Calculated properties

compound, symmetry, method, energy separation between the two highest valence bands [eV]
InAuS2, "P21, monoclinic", r2SCAN+rVV10, 1.04
Ac2LiSbO6, "C2/m, monoclinic", r2SCAN, 0.17
C11H11N3O2, P-1, r2SCAN+rVV10, 0.26
Pb2K6O5, "P-1, triclinic", r2SCAN, 0.01